Computed values

[transition-state theory on rev-vdW-DF2//r2SCAN+rVV10] a-SiO₂ with a surface OH coverage of 4.1 per nm², reaction O-H* + HfI4 → O-HfI3* + HI at a full inhibitor layer of (dimethylamino)trimethylsilane (bound by SiMe3(NMe2) + H* → SiC3H9* + C2H7N; 2.8 per nm²), 1.45 nm² cell, gas at 10 Pa (remark: not checked against measurements; an unconfirmed saddle; one patch of a glass that a learned potential made; the slab has a lower form; with estimated vibrations): log10 of the net rate per site in s⁻¹, ignoring competing reactions (150 °C) = -21.8, log10 of the net rate per site in s⁻¹, ignoring competing reactions (250 °C) = -17.9, log10 of the net rate per site in s⁻¹, ignoring competing reactions (350 °C) = -15.2
[transition-state theory on HSE06-D3(BJ)//r2SCAN+rVV10] a-HfO₂ with a surface OH coverage of 6.7 per nm², reaction O-H* + Hf(NEtMe)4 → O-Hf(NEtMe)3* + HNEtMe (Hf(NEtMe)4 = tetrakis(ethylmethylamido)hafnium) at a full inhibitor layer of aniline (bound by aniline + OH* → C6H6N* + H2O; 4.2 per nm²), 1.19 nm² cell, gas at 10 Pa (remark: not checked against measurements; a surface atom is drawn up, over an unknown barrier; an unconfirmed saddle; crowded by its periodic images; one patch of a glass that a learned potential made; with estimated vibrations): log10 of the net rate per site in s⁻¹, ignoring competing reactions (150 °C) = -26.1, log10 of the net rate per site in s⁻¹, ignoring competing reactions (250 °C) = -22.5, log10 of the net rate per site in s⁻¹, ignoring competing reactions (350 °C) = -20.0
[transition-state theory on r2SCAN+rVV10] W(110) (clean surface), reaction Ta(NtBu)(NMe2)3 → C10H26N4Ta* + H* (by C-H scission; Ta(NtBu)(NMe2)3 = (tert-butylimido)tris(dimethylamido)tantalum) at a full inhibitor layer of aniline (bound by aniline → C6H6N* + ½ H2; 2.0 per nm²), 1.48 nm² cell, gas at 10 Pa (remark: not checked against measurements; assumes that the H is carried off; with estimated vibrations): log10 of the net rate per site in s⁻¹, ignoring competing reactions (150 °C) = 2.3, log10 of the net rate per site in s⁻¹, ignoring competing reactions (250 °C) = 0.6, log10 of the net rate per site in s⁻¹, ignoring competing reactions (350 °C) = -0.6
[transition-state theory on optB88-vdW//r2SCAN+rVV10] a-Al₂O₃ with a surface OH coverage of 7.2 per nm², reaction O-H* + Si3H8 → O-SiH2(SiH3)* + SiH4, 1.11 nm² cell, gas at 10 Pa (remark: r2SCAN+rVV10 missed its lab check on sticking probabilities; a higher saddle may lie on the way; includes a surface proton's move; one patch of a glass that a learned potential made; other bonds change too; the slab has a lower form; with estimated vibrations): log10 of the net rate per site in s⁻¹, ignoring competing reactions (150 °C) = -4.4, log10 of the net rate per site in s⁻¹, ignoring competing reactions (250 °C) = -3.8, log10 of the net rate per site in s⁻¹, ignoring competing reactions (350 °C) = -3.4, log10 of the net rate per site in s⁻¹, ignoring competing reactions (450 °C) = -3.1
[transition-state theory on r2SCAN+rVV10] amorphous Si3N4 with 4.3 NH2 and 4.3 NH per nm², reaction N-H* + HfCl4 → N-HfCl3* + HCl at a full inhibitor layer of pivalic acid (bound by tBuCOOH + NH2* → C5H9O2* + NH3; 3.4 per nm²), 1.16 nm² cell, gas at 10 Pa (remark: not checked against measurements; from a constrained structure, not a true saddle; its edge-sharing tetrahedra may be unusually reactive; one patch of a glass that a learned potential made; the final products' energy is unknown; the slab has a lower form; with estimated vibrations): log10 of the net rate per site in s⁻¹, ignoring competing reactions (150 °C) = -38.4, log10 of the net rate per site in s⁻¹, ignoring competing reactions (250 °C) = -31.4, log10 of the net rate per site in s⁻¹, ignoring competing reactions (350 °C) = -26.7
[transition-state theory on r2SCAN+rVV10] Ru(0001) (clean surface), reaction C4H10N* + H2O → BuNH2 + OH* at a full inhibitor layer of butylamine (bound by BuNH2 → C4H10N* + ½ H2; 2.5 per nm²), 1.57 nm² cell, gas at 10 Pa (remark: this method missed its lab check on layers' densities and losses; a higher saddle may lie on the way; the loss may only thin the layer): log10 of the net rate per site in s⁻¹, ignoring competing reactions (150 °C) = -0.6, log10 of the net rate per site in s⁻¹, ignoring competing reactions (250 °C) = -0.3, log10 of the net rate per site in s⁻¹, ignoring competing reactions (350 °C) = -0.1, log10 of the net rate per site in s⁻¹, ignoring competing reactions (450 °C) = 0.0